{"formula": "Zr4CuGa intermetallic", "sg": "P4/mcc", "case": "(101) surface plane, 4.1-Å-thick slab", "xc": "r2SCAN", "workfunction [eV]": 3.59}
{"formula": "CaInAs (calcium indium arsenide)", "sg": "P4/nmm", "case": "(100) surface plane, 12.5-Å-thick slab", "xc": "r2SCAN+SOC", "remark": "doubtful", "workfunction [eV]": 3.86}
{"formula": "Bi2O2Se", "sg": "I4/mmm", "case": "Zn substituting for Bi, 1 in 10", "xc": "PBEsol", "energy of substitution [eV]": 1.16}
{"formula": "LiNbO3-type zinc metastannate", "xc": "SevenNet-0 (machine-learned potential)", "compression modulus [GPa]": 169}